{"formula": "(2×1)-reconstructed Si(100) surface with each dimer atom capped by a single H", "case": "band of the Si-H stretch of SiH bonded to three Si (5 modes per cell) at the reacting site before the step Si-H* + MoOCl4 → Si-MoOCl3* + HCl, 1.2 nm² cell", "xc": "r²SCAN+rVV10", "harmonic freq. (intensity-weighted avg.) [cm⁻¹]": 2158, "anharmonicity-corrected wavenumber (Morse model) [cm⁻¹]": 2077, "harmonic wavenumber after deuteration (H → D) [cm⁻¹]": 1552}
{"formula": "amorphous mixed oxide of indium, gallium and zinc in the atomic proportions 1:1:2", "case": "In atom (bonded to 5 O; 3.76 Å from the defect) at an O vacancy (charge +2; the missing O was bonded to 1 In, 1 Ga and 1 Zn; nearest metals In at 2.2 Å, Ga at 2.3 Å, Zn at 2.4 Å, Zn at 3.2 Å and Zn at 3.3 Å)", "xc": "HSE06 on r²SCAN geometries", "remark": "such values missed their lab check, which had only other elements; a learned potential made the glass", "quadrupole coupling constant C_Q of ¹¹⁵In [MHz]": 204}
{"formula": "HfSiO4", "sg": "I4_1/amd", "case": "Al-H pair (Al_Si–H_i), charge -1, spin 1/2, about C1 symmetry, nucleus: Si with 4 O at 1.63 to 1.64 Å, 1.95 Å from the atom with the most spin", "xc": "DD-PBE0 on HSE06 geometries", "remark": "this charge is never the stable one", "∫(ρ↑ − ρ↓) dV over the atom's Voronoi cell [electrons]": 0.003}
{"formula": "gaseous V(NtBu)I3", "case": "name: (tert-butylimido)triiodovanadium", "xc": "G0W0@ωB97X-D3(BJ)//ωB97X-D3(BJ)", "remark": "not checked against measurements", "ionisation energy of occupied level 13, counted from the highest, degenerate levels grouped [eV]": 16.2, "ionisation energy of occupied level 14, counted from the highest, degenerate levels grouped [eV]": 18.4, "ionisation energy of occupied level 15, counted from the highest, degenerate levels grouped [eV]": 20.6, "ionisation energy of occupied level 16, counted from the highest, degenerate levels grouped [eV]": 23.0, "ionisation energy of occupied level 17, counted from the highest, degenerate levels grouped [eV]": 23.7, "ionisation energy of occupied level 18, counted from the highest, degenerate levels grouped [eV]": 27.7}
{"formula": "reaction MoO2(acac)2* → MoO2(acac)* + acac* on Mo(321) precovered with 7.8 O per nm²", "case": "1.67 nm² cell, acac: acetylacetonate", "xc": "harmonic transition-state theory on r²SCAN+rVV10//rev-vdW-DF2", "remark": "the same calculation in rev-vdW-DF2 missed its lab check on clean surfaces' barriers; DFT didn't follow the whole path; may be too fast, as any rise to the separated fragments isn't counted", "base-10 logarithm of the forward reaction rate constant in s⁻¹ at 200 °C": 1.1, "base-10 logarithm of the forward reaction rate constant in s⁻¹ at 300 °C": 3.2, "base-10 logarithm of the forward reaction rate constant in s⁻¹ at 400 °C": 4.6, "log10 γ (reaction probability per gas-phase collision with the surface, no blocking by the layer, 300 °C)": 0.0}
{"formula": "Ir(111)-(2×2) with 0.25 ML of O in fcc sites", "case": "C atom (bonded to 3 F, and to O of the surface) of intact adsorbed CF3, coverage 0.98 per nm²", "xc": "RPBE ΔSCF on r²SCAN+rVV10 geometries", "remark": "not checked against measurements; a bond of the surface opens", "XPS chemical shift of C 1s vs. C bonded to 4 H in CH4(g) (adsorbate-free surface work function added) [eV]": 5.71}
{"formula": "fluorinated anatase TiO2(001) slab with 4.7 terminal F nm⁻², in which 2.3 O nm⁻² have been exchanged, each for 2 F", "case": "1.28 nm² cell", "xc": "r²SCAN+rVV10", "remark": "a rebuilt layer, which a real surface needn't reach", "mean QTAIM (Bader) atomic charge of added F bonded to 2 Ti [e]": -0.72, "r(F-Ti), average bond length for added F atoms bonded to 2 Ti [angstrom]": 1.993}
{"formula": "a-InZnO (In:Zn = 1:2)", "case": "O atom (bonded to 2 In and 2 Zn; 2.61 Å from the defect) at interstitial H (charge -1; as H on metal; nearest metals Zn at 1.6 Å, In at 2.2 Å, Zn at 2.4 Å, In at 3.1 Å and Zn at 3.1 Å)", "xc": "DFT-r2SCAN", "remark": "not checked against measurements; a learned potential made the glass; usually not the lowest form at this charge; without the cell's charged background, about 0.2 eV higher per unit of positive charge; with the core hole its sign may differ", "initial-state chemical shift of the O 1s binding energy from its mean in the defect-free film [eV]": 0.10, "initial-state O 1s core-level binding energy shift relative to the same atom in the defect-free structure [eV]": 0.22}
{"formula": "reconstructed bare β-Si3N4(0001) after substitution of Br for N (2.7 N sites per nm², 3 Br per site)", "case": "1.50 nm² cell", "xc": "r²SCAN+rVV10", "remark": "a rebuilt layer, which a real surface needn't reach", "⟨q_Bader⟩ before modification, surface Si sites taking up 1 added Br [e]": 3.10, "average Bader charge on surface Si atoms with 1 added Br, after surface modification [e]": 3.10, "mean Si–N back-bond length before modification, for back bonds that stay intact, surface Si bonded to 1 of the added Br [angstrom]": 1.772, "mean Si–N back-bond length after modification, intact back bonds of surface Si bonded to 1 added Br [angstrom]": 1.720}
{"formula": "gaseous FeC15H38N4Si2, the monomer of Fe2(C9H20N3)2(hmds)2 (C9H20N3 has SMILES CCN(CC)C(=[N-])N(CC)CC)", "case": "from the crystal with space group P-1, 2 formula units per primitive cell", "xc": "rev-vdW-DF2", "remark": "the crystal's bond lengths may be wrong, to judge by measurements", "dipole moment μ [D]": 4.06}
{"formula": "F/AlN(0001) at θ = 0.75 F per surface Al", "case": "surface Al atom (bonded to F and 3 N; 1.7 Å below the adsorbate-free surface's top heavy atom) beside intact adsorbed InMe3, coverage 1.00 per nm²", "xc": "r²SCAN+rVV10", "remark": "the slab has an unscreened polarization field; partly dissociated, with a bond stretched by over 18%; at best metastable, as a reacted form is lower; a bond of the surface opens", "r(Al-F) [angstrom]": 1.66, "shortest Al–N bond [angstrom]": 1.90, "Al-N bond length (max) [angstrom]": 1.91}
{"formula": "HBr + Se(GeH3)(GeH2OH) reaction yielding SeH(GeH3) + GeH2Br(OH) in water", "case": "undissociated molecules at 1 mol/L in pure water, no explicit solvent", "xc": "r²SCAN-D4/SMD//B3LYP-D4", "remark": "checked against only a few measurements", "Gibbs free energy of reaction at 25 °C [kJ/mol]": -29.7}
{"formula": "Re", "sg": "P63/mmc", "case": "Au on Re's site", "xc": "DFT-r2SCAN", "remark": "not checked against measurements", "E_sol(Au) vs. bulk Au [eV]": 0.85}
{"formula": "vacancy-compensated Sr-doped Pca2₁ HfO2, Sr on 6.25% of cation sites and vacancies on 3.12% of O sites", "case": "(001) film at 0% biaxial strain, one quasi-random Hf30Sr2O62 cell, uniform polarization reversal with oxygen crossing the cation planes, through Pbcm", "xc": "HSE06 on r²SCAN+rVV10 geometries", "calculated Eg (at the transition state) [eV]": 5.0}
{"formula": "aqueous Al(OH)2(H2O)-NH2 + OH⁻ reaction (Al–N cleavage, AlN cluster model)", "case": "3 further explicit waters, etchant at 1 mol/L, hydrolysis", "xc": "ωB97M-V/C-PCM//B3LYP-D4", "remark": "this method missed its lab check; the metal has fewer neighbors than in many solids, so may react far more easily than its film; the metal may hold too few waters; ωB97M-V's barriers on metals are below measured ones", "free energy of activation ΔG_act (25 °C, max. rise from reactants or any prior minimum) [kJ/mol]": 0.0, "log10 of the Eyring rate constant per bond (s⁻¹) at 25 °C and 1 M etchant": 12.8}
{"formula": "bare RuO2(110)", "case": "ordered monolayer of the amine C8H19N (R-NH2 → RNH2*, R = octyl), 2.55 molecules per nm², 1 per cell", "xc": "BEEF-vdW on rev-vdW-DF2 geometries", "remark": "not checked against measurements; r2SCAN+rVV10's magnetism here may be an artefact; without spin, though the layer may be magnetic", "ΔE_rxn per molecule (vs uncoated surface + gas, negative if favourable) [eV]": -2.12}